Computed values

the reaction MoH2Cp2* + H* → MoHCp2* + H2* on Si-terminated hexagonal MoSi2(10-11) was studied in rev-vdW-DF2, where its d(Mo–H) at the transition state for the bond being cleaved equals 2.19 Å, its dTS(H–H) of the forming bond equals 0.90 Å, its magnitude of the TS imaginary frequency with the slab atoms held fixed equals 264 cm-1, its q_Bader(ads) at the TS equals 0.28 e and its ZPVE correction to the forward barrier height equals -0.01 eV.
the reaction MoH2Cp2* → MoHCp2* + H* on Mo(110) precovered with 11.4 H per nm² (A = 1.75 nm²) was studied in rev-vdW-DF2, where its d(Mo–H) at the transition state for the bond being cleaved equals 2.43 Å, its magnitude of the TS imaginary frequency with the slab atoms held fixed equals 391 cm-1, its q_Bader(ads) at the TS equals -1.40 e and its ZPVE correction to the forward barrier height equals -0.06 eV.